Simulation summary

[r2SCAN meta-GGA] InBi3S2SeTe3 (space group Imm2) (remark: doubtful: the cell and its end members may not have kept one structure): energy of mixing from In4S2SeTe3 and Bi4S2SeTe3 in the Imm2 structure = 4.789 meV/atom